Computed values

PET-OMat-S+D3(BJ) (machine-learned potential) predicts that SrCa3Si2 [Pmc21] has an energy of formation of -0.49 eV/atom.

PET-OMAD-S+D3(BJ) (machine-learned potential) predicts that MgCu₂SiSTe₃ [Cm, #8] has an energy of formation of -0.29 eV/atom.

r2SCAN gives HfTiSiGe [P2₁/m, #11] an energy of formation of -0.73 eV/atom.

PBEsol predicts that Ga3P2Sb [Cm] has an energy of formation of -0.24 eV/atom.